DFT results

| crystal | symmetry | theory | result |
|---|---|---|---|
| K2Te3 | Pnma | r2SCAN+rVV10 | hole mass (along a) 1.0 m_e; hole mass (along c) 1.1 m_e; hole mass (along b) 4.4 m_e |
| tetragonal Li2SrHfF8 | No. 82 | DFT (r2SCAN) | hole mass (in the ab plane) 28 m_e; hole mass (along c) 23 m_e |
| Cs3CaSn2F9 | P-3m1 | DFT (r2SCAN) | hole mass (in the ab plane) 0.94 m_e; hole mass (along c) 1.3 m_e |
| orthorhombic CaAu2F8 | No. 58 | DFT (r2SCAN) | hole mass (along c) 6.6 m_e; hole mass (along b) 17 m_e; hole mass (along a) 30 m_e |